First-principles data

barium copper arsenide (BaCu₂As₄) (Fddd), (101) facet
functional: r2SCAN
E_vac − EF: 4.2 eV

intermetallic Ca₃Ni₂Sn₇ (Cmmm), (100) facet, treated as non-magnetic
functional: r2SCAN+rVV10
E_vac − EF: 4.0 eV

CaCu4As3 (P4/mmm), (102) surface
functional: r2SCAN
E_vac − EF: 4.5 eV

Co₂N (dicobalt nitride) (Pnnm), (121) facet
functional: r2SCAN
E_vac − EF: 4.5 eV

SbTe₂Se₆ (C2/m), (201̄) facet
functional: r2SCAN+rVV10
E_vac − EF: 5.4 eV

Ta2Mo2C3 (C2/m), (201) surface
functional: r2SCAN
E_vac − EF: 4.0 eV

Zr2CuGe4 (Cmcm), (041) surface
functional: r2SCAN
E_vac − EF: 4.8 eV

intermetallic Li₃TiIn₄ (P4/mmm), (104) facet
functional: r2SCAN
E_vac − EF: 3.9 eV

Pr₂GeAs (Cmcm), (101) facet
functional: r2SCAN
E_vac − EF: 3.3 eV

titanium tin nitride (Ti₃SnN₂) (P6₃/mmc), (0001) facet
functional: r2SCAN
E_vac − EF: 4.9 eV

TiW4 (C2/m), (111) surface
functional: r2SCAN
E_vac − EF: 4.8 eV

D019 Co₃Pt, (202̄1) facet
functional: r2SCAN
E_vac − EF: 4.8 eV

intermetallic La₃RhSn (Pnma), (103) facet
functional: r2SCAN
E_vac − EF: 2.5 eV

Rh5Pt2 (I4/mmm), (001) surface
functional: r2SCAN
E_vac − EF: 5.6 eV

palladium sulfide (Pd₃S₂) (R32), (101̄1) facet
functional: r2SCAN
E_vac − EF: 4.9 eV

scandium cobalt nickel silicide (ScCoNiSi₃) (I4/mmm), (110) facet, treated as non-magnetic
functional: r2SCAN
E_vac − EF: 4.3 eV

nickel zinc silicide (Ni₂ZnSi₂) (P3̄m1), (011̄1) facet, treated as non-magnetic
functional: r2SCAN
E_vac − EF: 4.6 eV

tungsten silicide (WSi) (P2₁3), (201) facet
functional: r2SCAN
E_vac − EF: 4.6 eV

intermetallic Ho₂FeAl₃ (R3̄m), (112̄0) facet
functional: r2SCAN+rVV10
E_vac − EF: 4.0 eV

intermetallic Sm₂RhCu (P2₁/m), (101) facet
functional: r2SCAN
E_vac − EF: 2.9 eV

intermetallic Sc₅OsZn₄ (R3̄m), (112̄3) facet
functional: r2SCAN
E_vac − EF: 3.5 eV

Ti₄CN₃ (R3̄m), (011̄8) facet
functional: r2SCAN
E_vac − EF: 3.0 eV

intermetallic Ti₂NbAl (Cmcm), (010) facet
functional: r2SCAN
E_vac − EF: 4.5 eV

zirconium oxide (Zr₃O) (R3̄c), (101̄0) facet
functional: r2SCAN
E_vac − EF: 3.1 eV

silver tin selenide (AgSn₄Se₅) (I4/m), (110) facet
functional: r2SCAN+rVV10
E_vac − EF: 4.7 eV

Ta3W (Immm), (010) surface
functional: r2SCAN
E_vac − EF: 4.8 eV

thallium bismuth telluride (TlBi₂Te) (P4/mmm), (100) facet
functional: r2SCAN+rVV10
E_vac − EF: 3.9 eV

intermetallic TaAl₅ (P4/nmm), (113) facet
functional: r2SCAN+rVV10
E_vac − EF: 4.3 eV

Li2BaMg2Ge2 (R-3m), (01-15) surface
functional: r2SCAN+rVV10
E_vac − EF: 3.0 eV

intermetallic Mg₂HfZr₂ (I4/mmm), (001) facet
functional: r2SCAN
E_vac − EF: 3.0 eV

intermetallic BaSr₂Ga₄ (Immm), (001) facet
functional: r2SCAN
E_vac − EF: 2.5 eV

Zr2NbC (C2/m), (100) surface
functional: r2SCAN
E_vac − EF: 3.5 eV